DFT results

Sr2YN2 (space group R-3m) | r²SCAN | enthalpy of formation -1.13 eV/atom
PN2H (100) (space group P212121) | r2SCAN+rVV10 | E_vac − E_VBM 5.16 eV
indium gallium telluride InGaTe5 (space group I-4), temperature: 600, carriers: electrons, doping: 19 | r²SCAN | thermoelectric power factor (PF) anisotropy ratio, best/worst axis, with electron doping optimised for the best axis (AMSET, T = 600 K) 1.7 | peak dimensionless figure of merit for electron carriers at 600 K with an assumed phonon thermal conductivity κph 0.92 | electron DP constant 1.0 eV | high-frequency dielectric constant used as input to AMSET 11.6 | static dielectric constant used in AMSET 21.7 | effective polar phonon energy 17 meV
titanium tantalum nitride Ti3TaN4 (space group Pm-3m) | the Boltzmann equation for a metal (r2SCAN, scaled by Ziman's formula, with PBEsol's spin-orbit correction) | electrical resistivity due to phonon scattering at 77 K in the Ziman approximation, using r2SCAN with any correction for spin-orbit interaction 2.96 μΩ cm
CdGeTeO6 (space group P312), (0001) surface | r²SCAN (remark: may be polar) | surface energy 1.94 J/m^2
BeGeAs2 (space group Pmc21) | r²SCAN | incompressibility 77 GPa
cesium dysprosium selenide CsDy3Se5 (space group Pnma), temperature: 300 | r2SCAN+rVV10 | relative weight of four-phonon processes in the scattering of heat-conducting phonons at 300 K (r2SCAN Boltzmann transport) 12.0 % | κ-weighted median phonon MFP (r2SCAN, BTE, 300 K) 14.6 nm
KNa4Ca4(AsO4)4F (space group P1) | r²SCAN | rigidity modulus 35 GPa | Young's modulus E 90 GPa
Sr3Mg2CdZn3Sb6 (102) (space group Cm) | r²SCAN (remark: perhaps lowered by a distortion) | surface energy 0.48 J/m^2
Rb5Li4Mg6H7F14 (space group Cmmm) | r2SCAN+rVV10 | enthalpy of formation -2.45 eV/atom
mercury niobium oxide HgNbO3 (space group P41212) | r²SCAN | volume 15.1 Å³/atom
lutetium zinc gold telluride LuZn2AuTe4 (space group R3m) | r2SCAN+rVV10 | ρ 7.28 g/cm^3 | E_hull (compound itself excluded from the hull) 72 meV per atom | E_coh per atom 3.41 eV/atom
GaAsSe4 (space group I-4) | r2SCAN+rVV10 | ρ 4.77 g/cm^3 | E_hull (compound itself excluded from the hull) 76 meV per atom | E_coh per atom 3.08 eV/atom
delafossite CuCoO2 (space group R-3m) | PBEsol with ACBN0's U's | bandgap calculated with ACBN0 1.45 eV
PbPt2S3 (space group P41212) | HSE | calculated band gap Eg 1.99 eV
cobalt manganese oxide Co3Mn5O16 (space group Cm) | r2SCAN+U | calculated band gap Eg 1.33 eV